First-principles data

Compound	Symmetry	System	Theory	Number of unpaired electrons in the +1 charge state	Number of unpaired electrons in the 0 charge state
LaYTe3	Cmcm	Zr_{La} center	r2SCAN+rVV10 with HSE06 band edges	0.00	1